Compound & Symmetry & Theory & Result \\
\hline
hcp La & P6$_3$/mmc & BLYP & electronic density of states near the Fermi level (within about 0.2 eV) 2.270 states/eV per atom; average v$_F$ 2.960 10⁵ m/s \\
Ge1 Hf1 O4 & Cmmm & r2SCAN & electron band mass 0.34 mₑ \\